Q: What does DFT (r2SCAN) give for Zn3BeS4 [I-42m]?
A: The energy of formation is -1.03 eV/atom.

Q: What does r2SCAN+rVV10 give for Cs₂ZnF₄ [I4/mmm]?
A: The energy of formation is -2.90 eV/atom.

Q: What does r2SCAN0 give for Sn₈Ge₇MoF₄₈ [Fmmm]?
A: The energy of formation is -2.60 eV/atom.

Task: estimate the r2SCAN+rVV10 result for dirubidium trisulfide [Cmc2₁].
Answer: energy of formation -0.98 eV/atom

Task: estimate the DFT-LDA result for ZrBi [Cmcm].
Answer: energy of formation -0.48 eV/atom

Task: estimate the DFT (r2SCAN) result for Ca₂VO₄Cl [Pbcm].
Answer: energy of formation -3.08 eV/atom

Task: estimate the DFT (r2SCAN) result for Na8Si7O18 [R-3m].
Answer: energy of formation -2.67 eV/atom

Q: What does hybrid DFT (HSE06) give for HgCd₂₄Be₇O₃₂ [Cm]?
A: The energy of formation is -1.33 eV/atom.

Q: What does hybrid DFT (HSE06) give for ScGeO₃ [P3̄1m]?
A: The energy of formation is -2.59 eV/atom.

Q: What does DFT (r2SCAN) give for HfMoNi₆ [P6̄m2]?
A: The energy of formation is -0.24 eV/atom.

Task: estimate the DFT (r2SCAN) result for Ni₃Pt₂ [Cmmm].
Answer: energy of formation -0.11 eV/atom

Task: estimate the DFT (r2SCAN) result for HgP [C2/m].
Answer: energy of formation 0.09 eV/atom